Simulation summary

compound & case & method & remark & log10 of the surface reaction rate constant relative to the adsorbed state, k in s⁻¹, T = 250 °C \\
\hline
methylated a-SiO₂ (SiOCH model) with 2.8 Si-CH₃ and 1.4 OH per nm² & reaction Mo(PhEt)2 → Mo(PhEt)* + PhEt (Mo(PhEt)2 = bis(ethylbenzene)molybdenum), 1.45 nm² cell, gas at 10 Pa & transition-state theory on rev-vdW-DF2//r2SCAN+rVV10 & this method missed its lab check on sticking probabilities; a higher saddle may lie on the way; a lower path may exist; an approximate top, which may be no true saddle; one patch of a glass that a learned potential made; the saddle covers only part of the step; the saddle may be that of another motion; the slab may have a lower form; with estimated vibrations & -10.0 \\